Calculated properties

We ran r2SCAN meta-GGA on orthorhombic Ga2Se3 (space group Imm2, #44) and found that its elastic Debye temperature is 235.6 K. We ran DFT (PBEsol) on ScTiPtGa (space group P4mm, #99) and found that its elastic Debye temperature is 337.5 K. When K3F2Cl (space group P-3m1, #164) is calculated with WC, the elastic Debye temperature is 297.8 K. When SrNb2O6 (space group C2/m, #12) is calculated with DFT (PBEsol), the elastic Debye temperature is 425.8 K. When Sn3Ge3S2Te4 (space group Cm, #8) is calculated with r2SCAN meta-GGA, the elastic Debye temperature is 196.0 K. When SnPbScI7 (space group Cm) is calculated with DFT (PBEsol), the elastic Debye temperature is 122.3 K. When Ca2Os2Ge2C (space group C2/m) is calculated with DFT (PBEsol), the elastic Debye temperature is 326.0 K. We ran DFT (PBEsol) on TiNi5 (space group Cmmm, #65) and found that its elastic Debye temperature is 497.0 K. We ran DFT (PBEsol) on Si5C4Ge (space group I-4, #82) and found that its elastic Debye temperature is 894.4 K. We ran PET-OMAD-S (machine-learned potential) on Ga5Al3Sb8 (space group Amm2, #38) and found that its elastic Debye temperature is 250.8 K. When NbRuMo2 (space group P4/mmm, #123) is calculated with DFT (PBEsol), the elastic Debye temperature is 402.0 K. When CdGeO3 (space group R-3c) is calculated with MACE-MPA-0 (machine-learned potential), the elastic Debye temperature is 499.3 K. We ran DFT (PBEsol) on NaRbTa2S4 (space group P-3m1, #164) and found that its elastic Debye temperature is 352.8 K. When In3BP4 (space group Amm2) is calculated with DFT (PBEsol), the elastic Debye temperature is 277.6 K. When Ag2AuTlTiSe4 (space group P-42m) is calculated with HSE12, the elastic Debye temperature is 101.0 K. When KVOBr3Cl (space group P1, #1) is calculated with rVV10, the elastic Debye temperature is 193.1 K. When Al5P4Sb (space group R3m) is calculated with DFT (PBEsol), the elastic Debye temperature is 428.7 K. We ran DFT (PBEsol) on Ca2PdIn (space group P4/mmm, #123) and found that its elastic Debye temperature is 234.0 K. We ran EAM (force field) on TaTi2Co9 (space group P-3m1, #164) and found that its elastic Debye temperature is 384.5 K. When Cu2NiIn (space group P4/mmm, #123) is calculated with HSE06 hybrid DFT, the elastic Debye temperature is 313.7 K. When PbTa2O6 (space group C2/m, #12) is calculated with HSE06 hybrid DFT, the elastic Debye temperature is 331.4 K. We ran DFT (PBEsol) on Li2CaOSe (space group P4/mmm, #123) and found that its elastic Debye temperature is 504.8 K. We ran DFT (PBEsol) on Cs2MoBr5 (space group P4/mmm) (remark: not the ground state) and found that its elastic Debye temperature is 127.3 K. When Co5AlIn2 (space group I4/mmm) is calculated with MACE-MPA-0 (machine-learned potential), the elastic Debye temperature is 396.0 K.